PBE run on Li4O6SbTa in C2 finished: ΔE_f = -2.10 eV per atom
PET-OMAD-S (machine-learned potential) run on B2CdSbSc6 in P4/mmm, +2.4% uniaxial strain along [001] finished: cell volume per atom = 19.9 Å³ per atom